We ran r2SCAN meta-GGA on Ni3CuP8 [P-1] and found that its theoretical band-gap energy is 0.00 eV.

When RuScSb [Pnma, orthorhombic] is calculated with GGA-PBE, the density ρ is 7.65 g/cm3, the ΔE vs. competing phases is 31 meV atom⁻¹, the E_coh is 5.19 eV atom⁻¹ and the density of states at the Fermi level is 0.28 per eV per atom.

When guyanaite (chromium oxide hydroxide) [Pmn2₁, orthorhombic] is calculated with r2SCAN+U, the theoretical direct band gap is 3.13 eV.

When Co₂LuSi₂ [I4/mmm, tetragonal] is calculated with r2SCAN meta-GGA, the ΔHf is -0.75 eV atom⁻¹.

We ran HSE06 hybrid DFT on In₃LiBr₆ [Fm3̄m, cubic] and found that its theoretical direct band gap is 2.87 eV.

We ran HSE06 hybrid DFT on Mg₈H₁₅F [Cm, monoclinic] and found that its ΔHf is -0.39 eV atom⁻¹.

When TiHfN₂ [R3̄m, rhombohedral] is calculated with r2SCAN meta-GGA, the ΔHf is -1.90 eV atom⁻¹.

We ran r2SCAN meta-GGA on Ru₂KAs₂ [I4/mmm, tetragonal] and found that its net magnetic moment μ is 0.00 μ_B/atom.

We ran r2SCAN+rVV10 on NbNaTe₂ [P6̄m2, hexagonal] and found that its volume per atom is 25.3 Å^3/atom.

We ran HSE06 hybrid DFT on CuGaSeS [Pmm2] and found that its volume per atom is 20.4 Å^3/atom.

When Al₃WB₈ [P6/mmm, hexagonal] is calculated with r2SCAN meta-GGA, the net magnetic moment μ is 0.00 μ_B/atom.

We ran r2SCAN meta-GGA on Y₃C₅ [Cmmm, orthorhombic] and found that its volume per atom is 13.5 Å^3/atom.

When Ca2YAgSe4 [Cmmm] is calculated with r2SCAN+rVV10, the min. optical phonon freq. is 30 cm^-1, the highest phonon frequency at Γ with the non-analytical term correction is 256 cm^-1 and the in-phase vibration frequency of Ag and its periodic replicas is 40 cm^-1.

When Ga₂MgSi₂O₈ [Cmce, orthorhombic] is calculated with r2SCAN meta-GGA, the m*_DOS,e is 0.36 m_e, the smallest principal value of the conduction-band effective mass tensor is 0.35 m_e, the largest principal value of the conduction-band effective mass tensor is 0.38 m_e, the splitting between the lowest and next conduction bands at the conduction band minimum is 2.76 eV, the hole DOS mass is 4.79 m_e and the smallest principal effective mass of holes is 0.92 m_e.

When RbSnBr₃ (rubidium tin bromide) [Pnma, orthorhombic] is calculated with r2SCAN+rVV10, the density ρ is 4.12 g/cm3, the ΔE vs. competing phases is 23 meV atom⁻¹ and the E_coh is 3.06 eV atom⁻¹.

When La2Y2Sn3Si [Amm2] is calculated with r2SCAN meta-GGA, the ΔHf is -0.81 eV atom⁻¹.